Calculated properties

gas-phase dissociative electron attachment e⁻ + LaCl3(NHMe2) → LaCl2(NHMe2)⁻ + Cl; CCSD(T)//ωB97X-D3(BJ) (remark: not checked against measurements; spin-contaminated); thermochemical threshold energy at 0 K: 4.78 eV
TaSi2 (P6222), free-standing 0.59 nm diameter [2-1-10] nanowire, 9 atoms per repeat, as Ta3Si6; r2SCAN meta-GGA; share of the bulk's bonds lost in the ideal cut (bonds of up to 3.13 Å): 40 %; share of undercoordinated atoms in the ideal cut: 100 %
unmodified gold (111), ordered monolayer of the amine C6H7N (R-NH2 → RNH2*, R = phenyl); BEEF-vdW on rev-vdW-DF2 geometries (remark: not checked against measurements; without the herringbone reconstruction; a small difference, which magnifies errors; at one density or more, no molecule is bonded to the surface; at one density or more, not every molecule is bonded to the surface); reaction energy per added molecule (on going from 3.92 to 4.58 per nm², negative if favourable): -0.5 eV
hydroxylated monoclinic HfO2(-111) surface (terminal OH 2.3 nm⁻², bridging OH 2.3 nm⁻²) after OH-to-Cl substitution of 0.8 nm⁻², recoil ejection of Hf from the surface, kick along the outward normal to the Hf atom, which has 6 Hf-O and 1 Hf-Cl bonds to the surface and lies 1.91 Å below the highest atom, 1.31 nm² cell at 0 K, one trajectory after a recoil of 23.75 eV; r2SCAN molecular dynamics; gain in potential energy (at 126.85 fs): 13.83 eV; gain in potential energy (at 176.4 fs): 16.29 eV; gain in potential energy (at 207.65 fs): 14.41 eV
β-silicon nitride (P6_3/m), Rh_Si defect, charge -1, spin 1, about C1 symmetry, nucleus: N with 2 Si at 1.66 Å and 1 Rh at 1.99 Å, 1.99 Å from the atom with the most spin; DD-PBE0 on HSE06 geometries; isotropic ¹⁴N hyperfine coupling a: 6.81 MHz; axial ¹⁴N hyperfine coupling b (A∥ = a + 2b): 2.87 MHz; quadrupole coupling eQVzz/h of ¹⁴N: -1.65 MHz; net spin on the atom (in its Voronoi cell): 0.133 electrons
F-terminated amorphous SiO2 (4.1 F nm⁻²), C atom (bonded to 2 H, N and C; C-N 1.51 Å, C-C 1.52 Å) of intact adsorbed Hf(NEt2)4, coverage 0.69 per nm²; PBEsol ΔSCF on r2SCAN+rVV10 geometries (remark: its lab check passed, but had no case like this; one small patch, and a learned potential made the glass; the surface is metastable, as it has a lower form); core-level C 1s binding energy (from the vacuum level of the adsorbate-free surface, calibrated to one measured line): 291.69 eV
Co(0001) (clean surface), surface Co atom (bonded to 9 Co, and to Al and Cl of the adsorbate; 0.1 Å above the adsorbate-free surface's top heavy atom) beside the adsorbed product of the step AlCl3 → AlCl2* + Cl*, coverage 1.19 per nm²; r2SCAN+rVV10 (remark: the product may have lower forms); shortest bond length Co-Co: 2.41 Å; longest bond length Co-Co: 2.56 Å; bond length Co-Al (to the adsorbate): 2.53 Å; bond length Co-Cl (to the adsorbate): 2.60 Å
monoclinic (P21/c) HfO2 with Lu on 6.25% of the cation sites and compensating vacancies on 1.56% of the O sites, clamped to the polar phase's (001) plane at +2% biaxial strain, in its own lowest orientation, one quasi-random Hf30Lu2O63 cell; DFT-LDA (remark: not checked against measurements); shortest edge of the pseudocubic cell: 5.087 Å; middle edge of the pseudocubic cell: 5.087 Å; longest edge of the pseudocubic cell: 5.292 Å
reaction Ni(tmeda)(CH3)Cl* → Ni(tmeda)Cl* + CH3* on Al-terminated Ni2Al3(10-11), tmeda: tetramethylethylenediamine; RPBE//rev-vdW-DF2 (remark: this method puts whole depositions too far uphill; a bond is so stretched that an adsorbate may be little more than its pieces); reaction energy (each species adsorbed separately): -1.04 eV
Pt(111) (clean surface), Cl atom (in BCl2; bonded to B) of the adsorbed product of the step BCl3 → BCl2* + Cl*, coverage 0.94 per nm²; PBEsol ΔSCF on r2SCAN+rVV10 geometries (remark: not checked against measurements; the program warned about the relaxation's electronic state; the product may have lower forms); core-level Cl 2p3/2 binding-energy shift (relative to Cl bonded to B in gaseous BCl3, after adding the adsorbate-free surface's work function): -2.64 eV
amorphous gallium-zinc oxide (1:2 Ga:Zn), O atom (neighbours Zn at 1.82 Å (which has 3 O), Zn at 1.93 Å (4 O), Zn at 1.95 Å (5 O); 3.61 Å from the defect) at an O vacancy (charge +2; the missing O was bonded to 2 Ga and 2 Zn; nearest metals Zn at 2.1 Å, Ga at 2.5 Å, Ga at 2.6 Å, Ga at 2.6 Å and Zn at 2.7 Å); r2SCAN with a full core hole (remark: such values missed their lab check; a learned potential made the glass); shift of the onset of the O K-edge absorption (relative to the same atom without the defect): -0.24 eV; shift of the centroid of the O K-edge absorption (relative to the same atom without the defect): 0.55 eV
a-InGaZnO4, O atom (bonded to 2 In and 1 Ga; to 2 In, 1 Ga and 1 Zn without the defect; 2.52 Å from the defect) at an O vacancy with one H 4.1 Å away (charge -1; as H on metal; the missing O was bonded to 2 Ga and 1 Zn; the metals nearest to the vacant site are In at 2.0 Å, In at 2.1 Å, In at 2.4 Å, Ga at 2.8 Å and Ga at 3.5 Å); r2SCAN meta-GGA (remark: such values missed their lab check; a learned potential made the glass; it may ionize in a larger cell; metals trap two of the electrons, and in HSE06 such forms are almost never as stable as charge +1); quadrupole coupling C_Q of ¹⁷O: 5.49 MHz; field-gradient asymmetry η: 0.72
amorphous indium-gallium oxide (1:5 In:Ga), Ga atom (bonded to 4 O; 2.94 Å from the defect) at interstitial H (charge -1; as a hydroxyl; nearest metals Ga at 2.2 Å, Ga at 2.3 Å, Ga at 2.3 Å, Ga at 2.6 Å and Ga at 2.7 Å); r2SCAN meta-GGA (remark: such values missed their lab check; a learned potential made the glass; metals trap two of the electrons, and in HSE06 such forms are almost never as stable as charge +1; includes a lasting rearrangement of the glass; the sign means little, as η is near 1); quadrupole coupling C_Q of ⁷¹Ga: -19.9 MHz; field-gradient asymmetry η: 0.94
an O vacancy near the interface of amorphous Al2O3 on β-Ga2O3(-201), 3.4 Å into the amorphous Al2O3 from interface 1, at a site bonded to 3 Al; TASK (remark: one site in one model; a lower structure may be missing; the same calculation in HSE06 missed its lab check); transition level above valence band of β-Ga2O3 (+2/0): 3.57 eV
amorphous InGaZnO_x (In/Ga/Zn molar ratio 1/4/1), O atom (neighbours Ga at 1.88 Å (which has 4 O), Ga at 1.95 Å (4 O), In at 2.19 Å (6 O), In at 2.58 Å (6 O)), defect-free, quenched sample 7, 1 eV broadening, energy scale calibrated to ZnO's measured peak; r2SCAN with half a core hole (remark: such values missed their lab check; a learned potential made the glass); onset of the O K-edge absorption (where the cross-section reaches 0.25 Mb): 532.83 eV; centroid of the O K-edge absorption (over 528 to 548 eV): 538.59 eV; peak energy of the O K-edge absorption (1st of 2 peaks): 535.0 eV; peak energy of the O K-edge absorption (2nd of 2 peaks): 537.3 eV
reaction Ir(acac)(CO)2* → Ir(CH3C(O)CC(CH3)O)(CO)2* + H* on Ir(211) precovered with 5.5 H per nm², 1.82 nm² cell, acac: acetylacetonate; harmonic transition-state theory on RPBE//rev-vdW-DF2 (remark: the barrier may be far too high, as the path may not begin at the reactant's lowest pose; may be too fast, as any rise to the separated fragments isn't counted); log10 of the reaction probability per collision from the gas (300 °C, if the layer doesn't block it): -5.6
amorphous In-Ga oxide (In:Ga = 2:1), O atom (bonded to 3 In and 1 Ga; 3.39 Å from the defect) at interstitial H (charge +1; as a hydroxyl; nearest metals In at 2.4 Å, In at 2.4 Å, In at 2.7 Å, Ga at 2.7 Å and Ga at 2.9 Å); r2SCAN meta-GGA (remark: such values missed their lab check; a learned potential made the glass); quadrupole coupling C_Q of ¹⁷O: -2.57 MHz; field-gradient asymmetry η: 0.20
Ir at the Cu/TiN coincidence phase boundary with (111) planes facing each other and N-terminated TiN, substituting for Cu 0.8 Å from the interface plane, one solute atom per 0.66 nm², matched at 4:3 surface cells, rotated by 30°, TiN strained by -2.4% and -2.4%; r2SCAN meta-GGA (remark: not checked against measurements; an idealized interface, with no sites tried inside the TiN); segregation energy from a substitutional site in bulk Cu (negative if bound): 0.72 eV
amorphous InGaZnO_x (In/Ga/Zn molar ratio 10/1/1), O atom (bonded to 4 In; 2.63 Å from the defect) at two interstitial H from a split H2 (charge 0; as one H on metal and a hydroxyl; the metals nearest to either H are In at 1.9 Å, In at 2.0 Å, In at 2.5 Å, In at 2.6 Å and In at 2.7 Å); HSE06 on r2SCAN geometries (remark: such values missed their lab check; a learned potential made the glass); quadrupole coupling C_Q of ¹⁷O: 2.79 MHz
ordered Hf0.5Zr0.5O2 (Pc), Y_Zr–Ti_Hf, polar orthorhombic phase, Hf and Zr in alternate (001) planes, charge 0, spin 1/2, about C1 symmetry, nucleus: Zr with 7 O at 1.98 to 2.29 Å, 3.15 Å from the atom with the most spin; HSE06 hybrid DFT (remark: not checked against measurements; a lower, rearranged state exists); quadrupole coupling eQVzz/h of ⁹¹Zr: -39.1 MHz; field-gradient asymmetry η: 0.88
wurtzite polymorph of Zn0.67Mg0.33O with S substituting for 2.08 of every 100 anions, stress-free, one quasi-random Zn32Mg16O47S cell, lowest unconstrained path found for polarization reversal in 48 formula units; DFT (PBEsol) (remark: not checked against measurements; its saddle is one of uniform reversal); switching barrier: 70.2 meV per formula unit
gallium arsenide, Sn_Ga–Mg_Ga, charge 0, atom: Sn with 4 As at 2.57 to 2.61 Å, part of the defect; HSE06 ΔSCF on r2SCAN geometries (remark: such values missed their lab check, which had only other elements; one k-point can split like atoms by about 0.3 eV); core-level Sn 3d binding-energy shift (relative to Sn on Ga's site at charge +1): -0.26 eV
As_Ga substitutional defect near the Al2O3/In0.5Ga0.5As(001) interface (cation-terminated In0.5Ga0.5As face), 0.6 Å into the In0.5Ga0.5As from interface 1, the upper cation-terminated (001) face of In0.5Ga0.5As against Al2O3, at a site bonded to 2 As + 2 O; TASK (remark: one site in one model; not converged with the cell's size; the same calculation in HSE06 missed its lab check); effective correlation energy U (charge +1): -0.72 eV; effective correlation energy U (charge 0): 2.15 eV; effective correlation energy U (charge -1): -0.15 eV
indium phosphide, Se_P–P_In, in its lowest form at each charge; r2SCAN meta-GGA; lowest principal value of the elastic dipole (positive if it expands the crystal) (charge +1, Fermi level at the valence band top): -5.6 eV; middle principal value of the elastic dipole (positive if it expands the crystal) (charge +1, Fermi level at the valence band top): -5.6 eV; highest principal value of the elastic dipole (positive if it expands the crystal) (charge +1, Fermi level at the valence band top): 11.2 eV